First-principles data

r2SCAN with semicore states predicts that an O atom (bonded to 1 In, 1 Ga and 2 Zn at 1.90 to 2.18 Å) in amorphous InGaZnO4 of low density (5.53 g/cm³) (defect-free, quenched sample 7) (remark: such values missed their lab check; a learned potential made the glass; the sign means little, as η is near 1) has a quadrupole coupling C_Q of ¹⁷O of 1.82 MHz.